With r2SCAN with HSE06 band edges, we obtain for PdSi on Si(001), with segregated Er (remark: this method failed its lab check; 4f levels left out) an electron barrier height of 0.40 eV and a hole barrier height of 0.72 eV. With r2SCAN+rVV10 with HSE06 band edges, we obtain for the orthorhombic GeAsSe (001)/trigonal Li$_2$ZrF$_6$ (20$\bar{2}$1) heterojunction a valence band discontinuity ΔE$_v$ (positive if higher in GeAsSe) of 5.75 eV and a conduction band discontinuity ΔE$_c$ (positive if higher in GeAsSe) of -0.96 eV. Calculations on the orthorhombic Ca$_2$Ga$_2$O$_5$ (010)/ferroelectric orthorhombic ZrO$_2$ (110) heterojunction with r2SCAN+rVV10 with HSE06 band edges yield a valence band discontinuity ΔE$_v$ (positive if higher in Ca$_2$Ga$_2$O$_5$) of 0.28 eV and a conduction band discontinuity ΔE$_c$ (positive if higher in Ca$_2$Ga$_2$O$_5$) of -1.22 eV. Calculations on the crystalline Zr$_3$TiN$_4$–a-ZrO$_2$ interface, interfacial oxygen 7 nm⁻² with r2SCAN (remark: a learned potential made the glass; this method failed its lab check) yield an effective work function (EWF) of 4.336 eV. With r2SCAN with HSE06 band edges, we obtain for Ge (001) covered by Fe$_5$Si$_3$ an electron barrier height of 0.57 eV and a hole barrier height of 0.08 eV. Calculations on a film of hexagonal WC (11$\bar{2}$0) on rhombohedral CaPtF$_6$ (01$\bar{1}$2) with r2SCAN+rVV10 yield a shortest nearest-neighbour distance across the interface of 2.04 Å and an interfacial dipole of -1.04 eV. With r2SCAN+rVV10 with HSE06 band edges, we obtain for the tetragonal AlGaAs$_2$ (001) [zincblende (100)]/tetragonal ZnSiAs$_2$ (100) heterojunction, lattice match 4 (remark: not checked against measurements) a valence band discontinuity ΔE$_v$ (positive if higher in AlGaAs$_2$) of -0.14 eV and a conduction band discontinuity ΔE$_c$ (positive if higher in AlGaAs$_2$) of -0.08 eV. With r2SCAN+rVV10, we obtain for the tetragonal AlInAs$_2$ (100) [zincblende (110)]/cubic GaAs (110) heterojunction (remark: not checked against measurements) a valence band discontinuity ΔE$_v$ (positive if higher in AlInAs$_2$) of -0.10 eV and a conduction band discontinuity ΔE$_c$ (positive if higher in AlInAs$_2$) of 0.11 eV. Calculations on Pnma HfSi(210) on R-3m Sr3P2O8(01-15) with r2SCAN+rVV10 (remark: this method failed a lab check: work of separation) yield an ideal work of separation (W$_{sep}$) of 0.94 J/m2. With r2SCAN+rVV10 with HSE06 band edges, we obtain for the cubic RuAl (110)/rhombohedral CuInO$_2$ (01$\bar{1}$2) contact (remark: this method failed a lab check: a barrier's change between two metals on one substrate) an electron barrier height of 0.15 eV and a hole barrier height of 1.54 eV. With r2SCAN+rVV10 with HSE06 band edges, we obtain for W(110) on Hf-ended SrHfO3(010) (orthorhombic perovskite structure) an electron barrier height of 2.11 eV. Calculations on the a-Ga$_{0.6}$Si$_{0.4}$O$_{1.46}$N$_{0.16}$/4H-SiC interface with dielectric-dependent PBE0 (remark: a learned potential made the glass) yield a calculated insulator band gap of 5.711 eV. Calculations on the chalcopyrite MgGeAs$_2$ (110)/tetragonal AgGaSe$_2$ (110) heterojunction, lattice match 3 with r2SCAN+rVV10 with HSE06 band edges (remark: this method missed its lab check) yield a valence band discontinuity ΔE$_v$ (positive if higher in MgGeAs$_2$) of 0.38 eV and a conduction band discontinuity ΔE$_c$ (positive if higher in MgGeAs$_2$) of 0.50 eV. Calculations on the In$_{0.625}$Al$_{0.375}$Sb–Hg$_{0.125}$Zn$_{0.125}$Mg$_{0.75}$Te heterointerface grown on InSb(110) with HSE06+SOC (remark: this method failed a lab check: barrier for electrons) yield a conduction band discontinuity ΔE$_c$ (positive if higher in Hg$_{0.125}$Zn$_{0.125}$Mg$_{0.75}$Te) of 0.621 eV. Calculations on the crystalline TaTi–a-HfSiO$_4$ interface, interfacial oxygen 2 nm⁻² with r2SCAN (remark: a learned potential made the glass) yield a workfunction of the detached gate metal of 4.304 eV and a work of adhesion W$_{ad}$ for rigid separation of 2.050 J/m2. Calculations on P-421c Pd4Se(001) on I4/mmm BaO2(001) with r2SCAN+rVV10 (remark: this method failed a lab check: work of separation) yield an ideal work of separation (W$_{sep}$) of 1.01 J/m2. With r2SCAN+rVV10, we obtain for a film of orthorhombic Pd$_3$Te$_2$ (010) on tetragonal CoPt (100) an ideal work of separation (W$_{sep}$) of 2.79 J/m2, a shortest nearest-neighbour distance across the interface of 2.69 Å and a contact potential difference of 0.15 eV. Calculations on the cubic MgAl$_2$O$_4$ (111)/foordite SnNb$_2$O$_6$ (100) heterojunction with r2SCAN+rVV10 with HSE06 band edges yield a valence band discontinuity ΔE$_v$ (positive if higher in MgAl$_2$O$_4$) of -1.86 eV and a conduction band discontinuity ΔE$_c$ (positive if higher in MgAl$_2$O$_4$) of 2.93 eV. Calculations on the a-Hf$_2$P$_2$O$_9$/GaN interface with r2SCAN with hybrid band edges (remark: a learned potential made the glass; this method failed a lab check: barrier for electrons) yield a ΔE$_c$ (Hf$_2$P$_2$O$_9$ relative to GaN) of 3.417 eV. With r2SCAN, we obtain for Au(001)/GaAs(001) interface with S on the As site (0.78×10¹⁴ cm⁻²) (remark: the reference site may not be converged; an idealized interface; this method failed its lab check on Si and Ge) a segregation energy from bulk GaAs of -0.77 eV. Calculations on 4H-SiC (000$\bar{1}$) covered by NbS with r2SCAN yield an interfacial energy σ of 1.59 J/m2. Calculations on Ag(001) on Ni2Si(100) (Co2Si structure) with r2SCAN+rVV10 yield a separation work of 2.37 J/m2, a work of adhesion (capped at twice the metal surface energy) of 2.37 J/m2, a Young contact angle θ$_Y$ of 34 deg and an equilibrium interface separation d$_{eq}$ of 1.80 Å. Calculations on the hexagonal Mg (0001)/tetragonal AuI (001) contact with r2SCAN+rVV10 with HSE06 band edges (remark: this method failed a lab check: a barrier's change between two metals on one substrate) yield an electron barrier height of 0.96 eV and a hole barrier height of 1.14 eV. With r2SCAN+rVV10, we obtain for Pd (111) in contact with ZrO$_2$ (101) (tetragonal zirconia structure) an equilibrium interface separation d$_{eq}$ of 2.00 Å.